Au₃Cu₂(001) surface (C2/m), 13.4 Å thick film
functional: vdW-DF-cx
remark: doubtful: it includes the strain energy of another functional's geometry
specific surface energy: 1.49 J/m²
observed: Cu0.4Au0.6 (alloy): mean surface energy = 0.91 J/m² (1123 K)

Rb₃Na₂AuSb₂ (R3̄m), substitutional Si impurity at the Sb site (Si_{Sb}), substitution level 1/8
functional: r2SCAN
total magnetic moment per cell: 1 Bohr magnetons
highest spin moment of any atom: 0.220 Bohr magnetons

Cs₂CaCl₂I₂ (I4/mmm)
functional: PBEsol+D3(BJ)
V/N: 37.0 A^3/atom

NaLiZnTe₂(112̄0) surface (P3m1), 11.0 Å thick film
functional: HSE06
mean distance to the closest neighbouring atom: 2.736 Å
separation of the film's two opposite outermost atomic planes: 9.534 Å
shortest interatomic contact: 2.552 Å

TaW₃S₄Se₄ (Pmm2)
functional: LDA
average DOS within approximately ±0.4 eV of the Fermi level: 0.286 states/eV per atom

RuPdGa₂(110) surface (Fm3̄m), 10.7 Å thick film
functional: r2SCAN
mean distance to the closest neighbouring atom: 2.558 Å
separation of the film's two opposite outermost atomic planes: 8.871 Å
shortest interatomic contact: 2.496 Å

Zr₃Ni(110) surface (Cmcm), 12.3 Å thick film
functional: HSE06
average DOS within approximately ±0.2 eV of the Fermi level: 0.645 states/eV per atom

Ti₄Pd₅Zn (P4/mmm)
functional: r2SCAN
average DOS within approximately ±0.4 eV of the Fermi level: 0.986 states/eV per atom